DFT results

When a suspended 0.44 nm diameter [111]-oriented nanowire of cubic Ir (space group Fm-3m, no. 225) (7 atoms per repeat, 300 K, current along the wire) is calculated with RPBE on rescaled r²SCAN geometries (remark: not checked against measurements), the ballistic conductance G_b with E_F shifted by -0.2 eV is 1.77 G₀, the ballistic conductance G_b with E_F shifted by -0.1 eV is 0.951 G₀, the ballistic conductance G_b with E_F shifted by +0.1 eV is 0.835 G₀ and the ballistic conductance G_b with E_F shifted by +0.2 eV is 1.18 G₀. We ran GGA-PBEsol on substitutional Al on the Hf site in the TiN(111)/orthorhombic Hf0.5Zr0.5O2/TiN(111) stack with 5.6 extra O atoms per nm² (3.1 Å from the electrode's outer plane at interface 1, in the orthorhombic Hf0.5Zr0.5O2, at a site bonded to 7 O, 6.3×10¹³ per cm²) (remark: one site in one model; the oxide holds a little charge at the Fermi level; only its sign was checked against measurements) and found that its ΔΦ_e, positive for increasing effective work function is 0.11 eV. When the fluorine–aluminum neutral-atom pair in isolation (lowest electronic state found, the interaction energy over the bare nuclei's repulsion) is calculated with scalar-relativistic r²SCAN (remark: not checked against measurements), the ratio of the interatomic potential to the unscreened nuclear Coulomb repulsion at 0.1 Å is 0.525, the ratio of the interatomic potential to the unscreened nuclear Coulomb repulsion at 0.125 Å is 0.461, the ratio of the interatomic potential to the unscreened nuclear Coulomb repulsion at 0.15 Å is 0.409, the ratio of the interatomic potential to the unscreened nuclear Coulomb repulsion at 0.2 Å is 0.329, the ratio of the interatomic potential to the unscreened nuclear Coulomb repulsion at 0.25 Å is 0.265 and the ratio of the interatomic potential to the unscreened nuclear Coulomb repulsion at 0.3 Å is 0.212. When Br on O's site in monoclinic HfO2 (space group P21/c) (on the O site with 3 Hf neighbours at a mean 2.08 Å, net spin 1 μB at charge 0 and 0 μB at charge -1) is calculated with DD-r²SCAN (remark: the host also self-traps holes; such values missed their lab check), the photoluminescence linewidth at 0 K for recombination of a valence-band hole with the defect in charge state -1 is 0.47 eV. We ran B3LYP-D4/C-PCM on the first saddle point on the pathway for aqueous-phase Si–N cleavage by H2SO4 in a Si(OH)3–NH2 cluster representing silicon nitride (3 further explicit waters, etchant at 1 mol/L, its parts already together, associative path; at this point: Si-O forms and H transfer) and found that its Si-N bond distance (bond to the leaving group) is 1.872 Å, its magnitude of the imaginary wavenumber is 118 cm^-1, its silicon–oxygen separation along the forming bond is 2.254 Å and its ∠(incoming group···central atom–leaving group) is 177 degrees. When the gas-phase reaction e + GeF(NH2) → NH2⁺ + GeF + 2e is calculated with r²SCAN-D4//ωB97X-D3(BJ) (remark: not checked against measurements), the thermochemical threshold E_th(0 K) is 14.85 eV. We ran ωB97M-V//ωB97X-D3(BJ) on gaseous Mo(O2CH)2 (name: bis(formato)molybdenum) and found that its 2S+1 (ground state) is 5. We ran r²SCAN on an O atom (bonded to 1 In, 1 Ga and 2 Zn; 2.85 Å from the defect) at an O vacancy holding one H (charge +1; as H on metal; the missing O was bonded to 1 Ga and 2 Zn; nearest metals Ga at 1.7 Å, Zn at 1.9 Å, Zn at 2.9 Å, Ga at 3.4 Å and Zn at 3.4 Å) in amorphous In-Ga-Zn oxide (In:Ga:Zn = 1:1:4) (remark: not checked against measurements; a learned potential made the glass; without the cell's charged background, about 0.2 eV higher per unit of positive charge; with the core hole its sign may differ) and found that its initial-state ΔBE(O 1s) vs. the O mean in the defect-free film is 0.53 eV and its initial-state contribution to the O 1s binding energy shift, referenced to the same atom with no defect present is 0.04 eV. We ran HSE06 on Cu on Hf's site in HfZrO4 (space group Pc) (polar orthorhombic phase, Hf and Zr in alternate (001) planes, charge +1, spin 2, about C1 symmetry, nucleus: O with 1 Cu at 1.98 Å, 2 Zr at 2.14 to 2.34 Å and 1 Hf at 2.24 Å, 1.98 Å from the atom with the most spin) (remark: this charge is never the stable one; a lower, rearranged state exists) and found that its ¹⁷O Fermi contact term is -14.4 MHz, its axial component of the ¹⁷O hyperfine tensor, (A∥ − A_iso)/2 is -8.44 MHz, its ¹⁷O C_Q is -4.46 MHz, its η_EFG is 0.27, its atomic spin population (Voronoi partitioning) is 0.196 electrons and its s-orbital spin population in the atom's PAW sphere is 0.008 electrons. When gaseous [NbCl5]2 (name: niobium pentachloride dimer) is calculated with binary-encounter-Bethe (BEB) theory on Hartree-Fock orbitals with an ωB97M-V threshold (remark: not checked against measurements; Hartree-Fock's electronic state may differ from DFT's), the total electron impact ionisation cross-section at 100 eV is 35.0 Å², the total electron impact ionisation cross-section at 200 eV is 27.5 Å², the total electron impact ionisation cross-section at 500 eV is 16.0 Å² and the total electron impact ionisation cross-section at 1000 eV is 9.64 Å². When the initial intermediate in aqueous-phase Si–O bond breaking by HF2⁻ in the Si(OSiH3)2(OH)–OH cluster model of SiO2 (3 further explicit waters, etchant at 1 mol/L, associative path; at this point: adduct) is calculated with ωB97M-V/SMD//B3LYP-D4, the WBI(Si–O_leaving) is 0.66, the IAO charge on the central Si atom is 1.90 e, the IAO partial charge of the leaving oxygen atom is -0.88 e and the Wiberg bond order of the new Si–F bond is 0.48. We ran transition-state theory on RPBE//r²SCAN+rVV10 on the reaction O-SiH3* + H2O → O-SiH2(OH)* + H2 (co-reactant's ligand exchange; following O-H* + SiH3(NiPr2) → O-SiH3* + HNiPr2; the grafted Si is bonded to one O of the surface) on amorphous SiO2 with 4.1 OH per nm² (1.45 nm² cell) (remark: r2SCAN+rVV10 missed its lab check on barriers; one patch of a glass that a learned potential made) and found that its log₁₀ of the first-order rate constant for reaction from the adsorbed state, in s⁻¹, at 300 °C is -1.8 and its log₁₀ of the first-order rate constant for reaction from the adsorbed state, in s⁻¹, at 400 °C is -0.1. We ran RPBE on r²SCAN+rVV10 geometries on one Au atom on free-standing monolayer 1T-HfSe2 with two Se vacancies, one in each face and as close as they can be (remark: not checked against measurements; the empty opening is metastable; leaving the opening costs more) and found that its through-sheet diffusion barrier from where the atom lands is 1.05 eV. We ran r²SCAN on an O atom (neighbours In at 2.08 Å (which has 6 O), In at 2.18 Å (6 O), In at 2.26 Å (6 O), In at 2.63 Å (5 O); 2.6 Å from the defect) at an O vacancy (charge 0; the missing O was bonded to 2 In and 1 Zn; nearest metals In at 1.7 Å, In at 1.9 Å, Zn at 2.1 Å, In at 3.4 Å and In at 3.5 Å) in non-crystalline In–Ga–Zn oxide with [In]:[Ga]:[Zn] = 10:1:1 (remark: not checked against measurements; a learned potential made the glass; it may ionize in a larger cell; with the core hole its sign may differ) and found that its initial-state ΔBE(O 1s) vs. the O mean in the defect-free film is -0.08 eV and its initial-state contribution to the O 1s binding energy shift, referenced to the same atom with no defect present is 0.35 eV. We ran one-shot HSE06 on r²SCAN+rVV10 orbitals and geometries on the 6-cation-layer free-standing (100) slab of NaCl-type ZnO (Fm-3m) (bare) (remark: not checked against measurements; the k-mesh can miss a band edge) and found that its two-surface average ionization energy (IE) is 6.19 eV, its electron affinity referenced to the mean vacuum level of the two surfaces is 3.65 eV and its calculated band-gap energy (counting any surface states) is 2.5 eV. When an In atom (neighbours O at 2.08, 2.08, 2.14, 2.18 and 2.30 Å; H at 2.44 Å; nearest metal In at 3.05 Å; 2.44 Å from the defect) at interstitial H (charge 0; as H on metal; nearest metals Zn at 1.9 Å, In at 2.1 Å, In at 2.4 Å, Zn at 2.8 Å and In at 3.3 Å) in non-crystalline In–Ga–Zn oxide with [In]:[Ga]:[Zn] = 3:1:2 is calculated with LAK on r²SCAN geometries (remark: a learned potential made the glass; the structure isn't a minimum in HSE06; this form is never the stable one in HSE06), the s-orbital spin population in the atom's PAW sphere is -0.003 electrons, the p component of the local spin magnetization in the PAW sphere is -0.002 electrons and the on-site d spin population (PAW sphere) is 0.005 electrons.